DFT results

When interstitial gold in sapphire (Al₂O₃) (spin state with total moment 0 μB for defect charge +5 and 1 μB for defect charge +4) is calculated with HISS (remark: the same atoms are lower as another defect; one charge is never the lowest (negative U); an unsure charge correction; such values missed their lab check), the Eem for electron capture at q = +5 (vertical, if radiative) is 7.01 eV and the vertical photoionisation energy for hole release from charge state +5 is 2.43 eV.

We ran r2SCAN on HfO₂, tetragonal, S.G. P42/nmc, cation sites 12.5% In and 12.5% Nb (zero pressure, one Hf₂₄In₄Nb₄O₆₄ SQS) (remark: not checked against measurements; the tetragonal cell is distorted, and is tetragonal only on average) and found that its tr(ε∞)/3 is 4.82.

We ran RPBE//rev-vdW-DF2 on cyclo[CH₂CH₂CH₂CHCHCH]* → chd* + H* on Mo(111) (chd: 1,3-cyclohexadiene) and found that its activation energy (Ea) relative to the adsorbed reactant state is 0.35 eV.

We ran LAK on r2SCAN geometries on a Ga atom (bonded to 4 O; 3.56 Å from the defect) at an O vacancy (charge +2; the missing O was bonded to 1 In and 3 Zn; nearest metals In at 2.2 Å, Zn at 2.3 Å, Zn at 2.4 Å, Zn at 2.5 Å and Ga at 3.6 Å) in amorphous InGaZnO4 of low density (5.24 g/cm³) (remark: such values missed their lab check; a learned potential made the glass; includes a lasting rearrangement of the glass) and found that its C_Q (e²qQ/h) of ⁷¹Ga is 17.0 MHz.